Simulation summary

When RbNaOsO4 in I-4 is calculated with r2SCAN + spin-orbit coupling, the valence-band spin splitting is 36 meV, the magnitude of the conduction-band spin splitting is 36 meV and the coefficient α of the linear-in-k spin splitting in the conduction band is 0.20 eV Å.
When Cd2PtBr8 in C2/m is calculated with r2SCAN + spin-orbit coupling, the valence-band spin splitting is 0.00 meV, the valence-band spin-splitting strength α_v is 0.00 eV Å, the magnitude of the conduction-band spin splitting is 0.00 meV and the coefficient α of the linear-in-k spin splitting in the conduction band is 0.00 eV Å.
When NaLiGeBr4 in Imma is calculated with r2SCAN + spin-orbit coupling, the valence-band spin splitting is 0.00 meV, the valence-band spin-splitting strength α_v is 0.00 eV Å, the magnitude of the conduction-band spin splitting is 0.00 meV and the coefficient α of the linear-in-k spin splitting in the conduction band is 0.00 eV Å.
When C2H8I2N4S2 in C2/c is calculated with r2SCAN + spin-orbit coupling, the valence-band spin splitting is 0.00 meV, the valence-band spin-splitting strength α_v is 0.00 eV Å, the magnitude of the conduction-band spin splitting is 0.00 meV and the coefficient α of the linear-in-k spin splitting in the conduction band is 0.00 eV Å.
We ran r2SCAN + spin-orbit coupling on Sr3BiP in Pm-3m and found that its valence-band spin splitting is 0.00 meV, its valence-band spin-splitting strength α_v is 0.00 eV Å, its magnitude of the conduction-band spin splitting is 0.00 meV and its coefficient α of the linear-in-k spin splitting in the conduction band is 0.00 eV Å.
When K2MoO3(C2O4)·H2O in P2_1/c is calculated with r2SCAN + spin-orbit coupling, the valence-band spin splitting is 0.00 meV, the valence-band spin-splitting strength α_v is 0.00 eV Å, the magnitude of the conduction-band spin splitting is 0.00 meV and the coefficient α of the linear-in-k spin splitting in the conduction band is 0.00 eV Å.
We ran r2SCAN + spin-orbit coupling on MgWO4 in Pbcn and found that its valence-band spin splitting is 0.00 meV, its valence-band spin-splitting strength α_v is 0.00 eV Å, its magnitude of the conduction-band spin splitting is 0.00 meV and its coefficient α of the linear-in-k spin splitting in the conduction band is 0.00 eV Å.
When Y2SnS4 in C2/m is calculated with r2SCAN + spin-orbit coupling, the valence-band spin splitting is 0.00 meV, the valence-band spin-splitting strength α_v is 0.00 eV Å, the magnitude of the conduction-band spin splitting is 0.00 meV and the coefficient α of the linear-in-k spin splitting in the conduction band is 0.00 eV Å.
When tin diselenide (SnSe2) in R-3m is calculated with r2SCAN + spin-orbit coupling, the valence-band spin splitting is 0.00 meV, the valence-band spin-splitting strength α_v is 0.00 eV Å, the magnitude of the conduction-band spin splitting is 0.00 meV and the coefficient α of the linear-in-k spin splitting in the conduction band is 0.00 eV Å.
When cubic spinel zinc germanate in Fd-3m is calculated with r2SCAN + spin-orbit coupling, the valence-band spin splitting is 0.00 meV, the valence-band spin-splitting strength α_v is 0.00 eV Å, the magnitude of the conduction-band spin splitting is 0.00 meV and the coefficient α of the linear-in-k spin splitting in the conduction band is 0.00 eV Å.
When NaLuAs2O7 in C2 is calculated with r2SCAN + spin-orbit coupling, the valence-band spin splitting is 23 meV, the valence-band spin-splitting strength α_v is 0.17 eV Å and the magnitude of the conduction-band spin splitting is 0.00 meV.
When Rb3Ca2Cl2F5 in I4/mmm is calculated with r2SCAN + spin-orbit coupling, the valence-band spin splitting is 0.00 meV, the valence-band spin-splitting strength α_v is 0.00 eV Å, the magnitude of the conduction-band spin splitting is 0.00 meV and the coefficient α of the linear-in-k spin splitting in the conduction band is 0.00 eV Å.